Computed values

- InOsO4 (No. 14): r²SCAN average volume per atom 12 Å³ per atom
- K6Te5 (No. 148): PBE net magnetization 0.0 μB per atom
- Na7Sb6S13 (R-3): r2SCAN+rVV10 density 3.72 g/cm³, decomposition energy ΔE_d (compound minus competing phases) 28 meV per atom, crystal binding energy relative to isolated atoms 3.29 eV/atom, DOS at E_F 0.33 per eV per atom
- NaMnPd2O6 (No. 63): r2SCAN+U enthalpy of formation -1.2 eV/atom
- perovskite potassium cobalt trifluoride (No. 221): r²SCAN enthalpy of formation -2.6 eV/atom
- SrBi2O6 (No. 162): HSE06 enthalpy of formation -1.3 eV/atom
- CsSrH3 (No. 221): a fit to the RPA's screening (on r2SCAN's bands) range-separation parameter 1.15 Å⁻¹
- CaC2-II (C2/c): HSE06 net magnetization 0.0 μB per atom
- CsCu3S2 (No. 164): r²SCAN average volume per atom 27 Å³ per atom
- inverse spinel magnesium gallium oxide (No. 74), NM calculation: r2SCAN+U theoretical E_g (direct) 3.45 eV
- ScWO3 (No. 161): r2SCAN+U maximum local magnetic moment 1.43 μB, saturation magnetic polarisation J_s 0.00 T, FM stabilisation energy against the most favourable competing order -79 meV per magnetic atom
- SbAsO4 (P21/c): HSE06 theoretical E_g (direct) 4.63 eV, theoretical E_gap with SO coupling 4.47 eV
- Rb2SnO2 (No. 19): r²SCAN density 4.38 g/cm³, decomposition energy ΔE_d (compound minus competing phases) -14 meV per atom, crystal binding energy relative to isolated atoms 3.60 eV/atom
- alpha-Sr2CrO4 (I4/mmm): r2SCAN+rVV10 net magnetization 0.0 μB per atom
- defect chalcopyrite cadmium indium telluride (No. 82): r²SCAN net magnetization 0.0 μB per atom
- Co4NiPt (No. 11): r²SCAN enthalpy of formation -0.1 eV/atom